First-principles data

Within r²SCAN+rVV10, a random substitutional alloy of W(Te1−xSex)2 (x = 0.25) in P6_3/mmc is found to have a volume of 24.6 Å³ per atom. A missing S atom in 2H-molybdenum disulfide in P6_3/mmc was studied in HSE06, where its zero phonon line (hole capture at charge -1) equals 0.86 eV, its relaxation energy (hole capture at charge -1) equals 0.10 eV, its mean phonon energy (hole capture at charge -1) equals 28 meV, its lower bound on the Huang Rhys factor (hole capture at charge -1) equals 3.4, its classical barrier to nonradiative capture (hole capture at charge -1) equals 1.50 eV and its emission peak if radiative (hole capture at charge -1) equals 0.76 eV. Within DD-RSH-CAM, H at an interstitial site in Ga2S4Te in I4/m (remark: further charges may be stable) is found to have a transition level above valence band (+1/-1) of 1.79 eV and a transition level below conduction band (+1/-1) of 0.99 eV. the trigonal GST-147 (0001) surface (outermost layer Te, subsurface Sb, Te and Sb, from the bulk band edges) was studied in r²SCAN+rVV10, where its ionization energy equals 4.60 eV. The (110) surface plane of gallium aluminum phosphide (Ga3AlP4) in P-43m (outermost layer Ga2P2, subsurface GaAlP2, from the bulk band edges) was studied in r2SCAN, where its ionization energy equals 5.68 eV. Within r²SCAN with HSE06 band edges, a C dopant on an O site in delafossite CuO2Y in R-3m is found to have a zero phonon line (hole capture at charge -1) of 2.19 eV, a relaxation energy (hole capture at charge -1) of 0.51 eV, a mean phonon energy (hole capture at charge -1) of 50 meV, a lower bound on the Huang Rhys factor (hole capture at charge -1) of 10.1, a classical barrier to nonradiative capture (hole capture at charge -1) of 1.39 eV and an emission peak if radiative (hole capture at charge -1) of 1.68 eV. Within r²SCAN+rVV10, the (100) surface plane of cadmium thallium antimonide (CdTlSb) in Pnma (outermost layer Tl, subsurface Cd) is found to have an outer atoms move out from slab middle (Tl) of -0.08 Å. Within r²SCAN+rVV10, AgNb2PS10 in C2/c is found to have an exfoliation energy of 19.1 meV/Å², an exfoliation energy of 34 meV/atom, a layer ionisation energy of 5.40 eV, a layer electron affinity of 3.84 eV and a layer thickness between outermost nuclei of 10.34 Å.